Simulation summary

Q: What does DFT-r2SCAN give for Rb2Sb2STe3 in P1?
A: The orientationally averaged electronic relative permittivity εr,∞ is 6.390 and the mean long-wavelength refractive index is 2.528.

Task: estimate the r2SCAN+D3(BJ) result for tetragonal ordered NaCaAs0.5P0.5 in P-4m2.
Answer: orientationally averaged electronic relative permittivity εr,∞ 5.524, mean long-wavelength refractive index 2.350 and optical birefringence (extraordinary minus ordinary) 0.002

Q: What does DFT-r2SCAN give for rhombohedral Au1 O2 Y1 in R-3m?
A: The orientationally averaged electronic relative permittivity εr,∞ is 5.121, the mean long-wavelength refractive index is 2.263 and the optical birefringence (extraordinary minus ordinary) is -0.108.

Task: estimate the DFT (LDA) result for cubic O4 Y2 Zn1 in Fd-3m.
Answer: orientationally averaged electronic relative permittivity εr,∞ 4.261, mean long-wavelength refractive index 2.064 and optical birefringence (extraordinary minus ordinary) 0.000

Q: What does DFT-PBEsol give for HgPbSe2 in Pmc21 (remark: doubtful)?
A: The orientationally averaged electronic relative permittivity εr,∞ is 9.885 and the mean long-wavelength refractive index is 3.144.

Task: estimate the DFT-PBEsol result for monoclinic Br3 Fr2 I2 Li3 in C2/m.
Answer: orientationally averaged electronic relative permittivity εr,∞ 3.267 and mean long-wavelength refractive index 1.807

Task: estimate the SOGGA11 result for triclinic Au1 In2 O6 Sc1 in P-1.
Answer: orientationally averaged electronic relative permittivity εr,∞ 5.612 and mean long-wavelength refractive index 2.369

Task: estimate the DFT-PBEsol result for monoclinic Au1 Cl2 I1 K2 Rb2 in P2/m.
Answer: orientationally averaged electronic relative permittivity εr,∞ 2.912 and mean long-wavelength refractive index 1.706

Q: What does DFT-r2SCAN give for triclinic Br1 Cl5 In1 Sr2 Tl1 in P1?
A: The orientationally averaged electronic relative permittivity εr,∞ is 3.049 and the mean long-wavelength refractive index is 1.746.

Q: What does DFT (LDA) give for cubic H6 Na1 Os1 Y1 in F-43m?
A: The orientationally averaged electronic relative permittivity εr,∞ is 5.429, the mean long-wavelength refractive index is 2.330 and the optical birefringence (extraordinary minus ordinary) is 0.000.

Q: What does HLE16 give for Te1 Zn1 (+3% shear strain between [001] and [110])?
A: The orientationally averaged electronic relative permittivity εr,∞ is 6.381 and the mean long-wavelength refractive index is 2.526.
In the lab, unstrained Te1 Zn1 (F-43m) shows an electronic permittivity of 7.3 (optical dielectric constant). In the lab, unstrained Te1 Zn1 (zincblende, F-43m) shows a refractive index of 2.72 (at 2870 nm).

Q: What does AK13 give for trigonal Ge1 Mg1 O6 Te1 in P312?
A: The orientationally averaged electronic relative permittivity εr,∞ is 3.224, the mean long-wavelength refractive index is 1.796 and the optical birefringence (extraordinary minus ordinary) is -0.205.